Simulation summary

formula & case & method & remark & result \\
\hline
a-Si$_3$N$_4$ surface at coverages of 4.3 nm⁻² for NH$_2$ and 4.3 nm⁻² for NH & Cl atom (bonded to Al; accepting 2 H bonds from N) of intact adsorbed AlMe2Cl, coverage 0.86 per nm² & r2SCAN ΔSCF on r2SCAN+rVV10 geometries & not checked against measurements; one small patch, and a learned potential made the glass; the surface is metastable, as it has a lower form & core-level Cl 2p3/2 binding-energy shift (relative to Cl bonded to Al in gaseous AlMe2Cl) -2.61 eV; initial-state part of the Cl 2p3/2 shift (relative to Cl bonded to Al in gaseous AlMe2Cl) -1.34 eV; final-state (screening) part of the Cl 2p3/2 shift (relative to Cl bonded to Al in gaseous AlMe2Cl) -1.27 eV \\
pristine am-Al$_2$O$_3$ surface & Cl atom (bonded to Al of the surface) of reacted HfCl4 (split into Cl3Hf (on Al and O) and Cl (on Al)), coverage 0.90 per nm² & r2SCAN ΔSCF on r2SCAN+rVV10 geometries & not checked against measurements; one small patch, and a learned potential made the glass; other products may be lower & chemical shift ΔE$_b$ of the chlorine 2p3/2 binding energy relative to chlorine bonded to hafnium in HfCl$_4$ vapour -1.88 eV; initial-state contribution to the Cl 2p3/2 core-level shift relative to Cl bonded to Hf in gas-phase HfCl$_4$ -1.09 eV; Cl 2p3/2 core-level shift minus its initial-state part, relative to Cl bonded to Hf in gas-phase HfCl$_4$ -0.79 eV \\
clean RuAl(110) & Cl atom (bonded to Al, and to Ru of the surface; one of 2 alike) of intact adsorbed AlMeCl2, coverage 1.00 per nm² & PBEsol ΔSCF on r2SCAN+rVV10 geometries & not checked against measurements; at best metastable, as a reacted form is lower & core-level Cl 2p3/2 binding-energy shift (relative to Cl bonded to Al in gaseous AlMeCl2, after adding the adsorbate-free surface's work function) -2.29 eV \\
(2×2)-O/Ru(0001) (0.25 ML, hcp hollow) & Cl atom (in BCl2; bonded to B) of reacted BCl3 (split into BCl2 (on O and Ru) and Cl (on Ru)), coverage 0.99 per nm² & r2SCAN ΔSCF on r2SCAN+rVV10 geometries & not checked against measurements; other products may be lower & Cl 2p3/2 binding energy shift relative to Cl bonded to B in gas-phase BCl$_3$ (work function of the adsorbate-free surface added) -2.05 eV; Cl 2p3/2 XPS shift due to initial-state effects, relative to B-bound Cl in BCl$_3$ vapor, after adding the work function of the surface without adsorbate -0.34 eV; Cl 2p3/2 final-state shift (screening part only) vs. B-bonded Cl in BCl$_3$(g), after adding the adsorbate-free surface work function -1.71 eV \\
Si(100)-(2×1) with two H atoms per dimer, one at each end & Cl atom (in Cl2P; bonded to P; one of 2 alike) of reacted PCl3 (split into Cl2P (on Si) and Cl (on Si)), coverage 0.85 per nm² & r2SCAN ΔSCF on r2SCAN+rVV10 geometries & not checked against measurements; other products may be lower & chemical shift ΔE$_b$ of the chlorine 2p3/2 binding energy relative to chlorine bonded to phosphorus in PCl$_3$ vapour -2.23 eV; initial-state contribution to the Cl 2p3/2 core-level shift relative to Cl bonded to P in gas-phase PCl$_3$ -0.47 eV; Cl 2p3/2 core-level shift minus its initial-state part, relative to Cl bonded to P in gas-phase PCl$_3$ -1.76 eV \\
dried non-crystalline SiO$_2$ with strained, surface-exposed Si and free OH at an areal density of 1.4 nm⁻² & Cl atom (bonded to Zr; one of 4 alike) of intact adsorbed ZrCl4, coverage 0.69 per nm² & PBEsol ΔSCF on r2SCAN+rVV10 geometries & not checked against measurements; one small patch, and a learned potential made the glass; the surface is metastable, as it has a lower form; at best metastable, as a reacted form is lower & chemical shift ΔE$_b$ of the chlorine 2p3/2 binding energy relative to chlorine bonded to zirconium in ZrCl$_4$ vapour -1.33 eV \\
pristine am-InGaZnO$_4$ surface & Cl atom (bonded to Ga of the surface) of reacted SiCl4 (split into Cl3Si (on O and Zn) and Cl (on Ga)), coverage 0.86 per nm² & PBEsol ΔSCF on r2SCAN+rVV10 geometries & not checked against measurements; one small patch, and a learned potential made the glass; other products may be lower & chemical shift ΔE$_b$ of the chlorine 2p3/2 binding energy relative to chlorine bonded to silicon in SiCl$_4$ vapour -2.08 eV \\
Mo(110), with half a layer of O in threefold hollows (2×1) & Cl atom (in Cl3MoO; bonded to Mo, and to Mo of the surface; one of 2 alike) of reacted MoOCl4 (split into Cl3MoO (on Mo and O) and Cl (on Mo)), coverage 0.89 per nm² & RPBE ΔSCF on r2SCAN+rVV10 geometries & not checked against measurements; other products may be lower & Cl 2p3/2 binding energy shift relative to Cl bonded to Mo in gas-phase MoOCl$_4$ (work function of the adsorbate-free surface added) -2.13 eV \\
bare Pnma-NiSi(010) (shortest cell edge along b) & Cl atom (bonded to Si, and to Si of the surface) of intact adsorbed SiCl4, coverage 0.89 per nm² & RPBE ΔSCF on r2SCAN+rVV10 geometries & not checked against measurements; the thin slab distorts; the surface is metastable, as it has a lower form; at best metastable, as a reacted form is lower & Cl 2p3/2 binding energy shift relative to Cl bonded to Si in gas-phase SiCl$_4$ (work function of the adsorbate-free surface added) -2.43 eV \\
clean bixbyite In$_2$O$_3$(111) surface & Cl atom (in ClMoO2; bonded to Mo) of the adsorbed product of the step MoO2Cl2 → MoO2Cl* + Cl*, coverage 0.56 per nm² & r2SCAN ΔSCF on r2SCAN+rVV10 geometries & not checked against measurements; the product may have lower forms & chemical shift ΔE$_b$ of the chlorine 2p3/2 binding energy relative to chlorine bonded to molybdenum in MoO$_2$Cl$_2$ vapour -1.34 eV; initial-state contribution to the Cl 2p3/2 core-level shift relative to Cl bonded to Mo in gas-phase MoO$_2$Cl$_2$ -0.27 eV; Cl 2p3/2 core-level shift minus its initial-state part, relative to Cl bonded to Mo in gas-phase MoO$_2$Cl$_2$ -1.07 eV \\
Ir(111) slab with a p(2×2) array of O adatoms in threefold fcc positions (¼ monolayer) & Cl atom (in Cl2Si; bonded to Si, and to Ir of the surface) of reacted Si2Cl6 (split into Cl2Si (on Ir and O), Cl3OSi (with O from the slab, on Ir) and Cl (on Ir)), coverage 0.98 per nm² & RPBE ΔSCF on r2SCAN+rVV10 geometries & not checked against measurements; other products may be lower & Cl 2p3/2 binding energy shift relative to Cl bonded to Si in gas-phase Si$_2$Cl$_6$ (work function of the adsorbate-free surface added) -2.01 eV \\
adsorbate-free Cu(111) & Cl atom (bonded to 3 Cu of the surface; one of 2 alike) of reacted CCl4 (split into CCl2 (on Cu) and 2 × Cl (on Cu)), coverage 1.14 per nm² & PBEsol ΔSCF on r2SCAN+rVV10 geometries & not checked against measurements; other products may be lower & Cl 2p3/2 binding energy shift relative to Cl bonded to C in gas-phase CCl$_4$ (work function of the adsorbate-free surface added) -3.54 eV \\
adsorbate-free Co(0001) & Cl atom (bonded to Hf, and to Co of the surface; one of 2 alike) of intact adsorbed HfCl4, coverage 1.19 per nm² & r2SCAN ΔSCF on r2SCAN+rVV10 geometries & not checked against measurements & Cl 2p3/2 binding energy shift relative to Cl bonded to Hf in gas-phase HfCl$_4$ (work function of the adsorbate-free surface added) -2.56 eV; Cl 2p3/2 XPS shift due to initial-state effects, relative to Hf-bound Cl in HfCl$_4$ vapor, after adding the work function of the surface without adsorbate -0.06 eV; Cl 2p3/2 final-state shift (screening part only) vs. Hf-bonded Cl in HfCl$_4$(g), after adding the adsorbate-free surface work function -2.50 eV \\
bare m-HfO$_2$(001) surface & Cl atom (bonded to 2 Hf of the surface) of reacted BCl3 (split into BCl2 (on Hf and O) and Cl (on Hf)), coverage 0.95 per nm² & r2SCAN ΔSCF on r2SCAN+rVV10 geometries & not checked against measurements; the surface is metastable, as it has a lower form; other products may be lower & chemical shift ΔE$_b$ of the chlorine 2p3/2 binding energy relative to chlorine bonded to boron in BCl$_3$ vapour -2.69 eV; initial-state contribution to the Cl 2p3/2 core-level shift relative to Cl bonded to B in gas-phase BCl$_3$ -1.01 eV; Cl 2p3/2 core-level shift minus its initial-state part, relative to Cl bonded to B in gas-phase BCl$_3$ -1.68 eV \\
adsorbate-free Al(111) & Cl atom (bonded to Al of the surface) of the adsorbed product of the step MoCl5 → MoCl4* + Cl*, coverage 0.91 per nm² & RPBE ΔSCF on r2SCAN+rVV10 geometries & not checked against measurements; the product may have lower forms & Cl 2p3/2 binding energy shift relative to Cl bonded to H in gas-phase HCl (work function of the adsorbate-free surface added) -5.39 eV \\
(111)-oriented TiN with O on every N site of the next growth layer and H attached to one of every three such O atoms & Cl atom (bonded to Al; accepting an H bond from O; one of 3 alike) of intact adsorbed AlCl3, coverage 1.08 per nm² & RPBE ΔSCF on r2SCAN+rVV10 geometries & not checked against measurements; an idealized termination & Cl 2p3/2 binding energy shift relative to Cl bonded to Al in gas-phase AlCl$_3$ (work function of the adsorbate-free surface added) -3.39 eV \\
adsorbate-free W(110) & Cl atom (in Cl4Ta; bonded to Ta, and to W of the surface; one of 3 alike) of reacted TaCl5 (split into Cl4Ta (on W) and Cl (on W)), coverage 0.88 per nm² & RPBE ΔSCF on r2SCAN+rVV10 geometries & not checked against measurements; other products may be lower & Cl 2p3/2 core-electron binding energy (CEBE) shift, with the work function of the surface without adsorbate added, vs. the mean CEBE of the inequivalent Cl atoms attached to Ta in an isolated TaCl$_5$ molecule -2.18 eV \\
fluorinated wurtzite ZnO(10-10), with 11.9 F per nm² & Cl atom (in Cl3Hf; bonded to Hf, and to Zn of the surface) of reacted HfCl4 (split into Cl3Hf (on F, O and Zn) and Cl (on Zn)), coverage 0.75 per nm² & HSE06 ΔSCF on r2SCAN+rVV10 geometries & not checked against measurements; the surface is metastable, as it has a lower form; other products may be lower & chemical shift ΔE$_b$ of the chlorine 2p3/2 binding energy relative to chlorine bonded to hafnium in HfCl$_4$ vapour -0.14 eV \\
bare NiAl(110) & Cl atom (bonded to Ta) of intact adsorbed TaCl5, coverage 1.08 per nm² & r2SCAN ΔSCF on r2SCAN+rVV10 geometries & not checked against measurements; a charge-transfer final state, so the main line may lie higher & Cl 2p3/2 XPS chemical shift from Cl in the 2.27 Å Cl–Ta bond of gas-phase TaCl$_5$ (work function of the adsorbate-free surface added) -3.77 eV; final-state (screening) part of the Cl 2p3/2 shift (relative to Cl bonded to Ta in gaseous TaCl5, 2.27 Å from its heavy neighbour, after adding the adsorbate-free surface's work function) -2.17 eV \\
MgO(111) after surface hydroxylation, with 13.1 OH/nm² in bridging positions & Cl atom (bonded to Al; accepting 2 H bonds from O) of intact adsorbed AlMe2Cl, coverage 1.09 per nm² & r2SCAN ΔSCF on r2SCAN+rVV10 geometries & not checked against measurements & core-level Cl 2p3/2 binding-energy shift (relative to Cl bonded to Al in gaseous AlMe2Cl) -3.55 eV; initial-state part of the Cl 2p3/2 shift (relative to Cl bonded to Al in gaseous AlMe2Cl) -2.55 eV; final-state (screening) part of the Cl 2p3/2 shift (relative to Cl bonded to Al in gaseous AlMe2Cl) -1.00 eV \\
(111)-oriented CoSi$_2$ with a bare surface ending in the atomic planes Si, Co, Si & Cl atom (bonded to Zr, and to Si of the surface; one of 2 alike) of intact adsorbed ZrCl4, coverage 0.91 per nm² & RPBE ΔSCF on r2SCAN+rVV10 geometries & not checked against measurements; at best metastable, as a reacted form is lower & Cl 2p3/2 binding energy shift relative to Cl bonded to Zr in gas-phase ZrCl$_4$ (work function of the adsorbate-free surface added) -2.06 eV \\